[PET-OMat-S (machine-learned potential)] damiaoite (PtIn2), Sn_{Pt} defect, 1 in every 8 substituted: ΔE_sub = 1.88 eV
[r2SCAN] CoCu3 (0 1 0) (space group #12), film 4.9 angstroms in thickness (remark: doubtful): spin polarisation near the Fermi level = -16.60 %
[r2SCAN] InGaPSb (space group Pmm2), (100) surface, 10.5 Å film: VBM depth below vacuum = 4.62 eV
[HISS] YAgOSe (space group R-3m), (11-20) surface, 3.9 Å film: VBM depth below vacuum = 6.10 eV
[AM05] matlockite-type BaFI (space group P4/nmm), (100) surface, 13.8 Å film: specific surface energy = 0.34 J m-2
[HSE06] Au4In2Sb (10-11) (space group #166), film 9.3 angstroms in thickness: calculated E_gap = 0.00 eV
[GAM] Nb2MnIn (space group P4/mmm): average DOS within approximately ±0.4 eV of the Fermi level = 0.819 states/eV per atom
[PBEsol] V2S3 (space group R-3c), (10-11) surface, 4.6 Å film: specific surface energy = 0.79 J m-2